MgZrNi2Bi2 (P-4m2) by r2SCAN+rVV10 → formation energy -0.4 eV per atom
K₂NbO₆V (Pm) by r2SCAN → formation energy -2.6 eV per atom
CsSe₆Ta₂Tl (P1) by r2SCAN+rVV10 → formation energy -0.9 eV per atom
NiSn₃Sr (I4mm) by r2SCAN → formation energy -0.4 eV per atom